Calculations on interstitial H near the a-Al2O3/a-SiO2 interface (z = 0.3 Å into a-SiO2 (z = 0 at interface 2), nearest bonded atoms 1 O at q = +1 and 1 Al at q = -1) with HISS (remark: one site in one model; the same calculation in HSE06 missed its lab check) yield a thermodynamic transition level ε(+1/-1) relative to the valence band maximum of amorphous Al2O3 of 4.67 eV.